Computed values

A15 Ta3Au (space group Pm-3n), Lu substituting for Au, 1 in 8 / DFT-PBEsol / energy of substitution: 1.40 eV